Al2LuYO6 in P-3m1, +2% biaxial strain in the (0001) plane, other dimensions held | GGA-PBE | ⟨d_NN⟩ 1.957 Å | shortest O–neighbor distance in the first coordination shell 1.834 Å | longest O–X distance (X = first-shell neighbor) 2.013 Å
MnP2FeO6 in R3, -1.5% biaxial strain in the (0001) plane, other dimensions held | GGA-PBE | ⟨d_NN⟩ 1.658 Å | shortest Mn–neighbor distance in the first coordination shell 2.024 Å | longest Mn–X distance (X = first-shell neighbor) 2.024 Å